Simulation summary

Compound  Case  Theory  Remark  Total magnetization for charge state q = +1 [Bohr magnetons]
C-type O₃Y₂  Ca_Y–Ca_Y  HSE06  the host may rearrange around Ca_Y–Ca_Y(+1)  1